formula	symmetry	method	density [g/cm3]	signed distance to the hull of all other phases (positive above) [meV atom⁻¹]	E_coh per atom [eV atom⁻¹]
Ga₂Si₂O₇	P-1	r2SCAN	4.22	32	5.74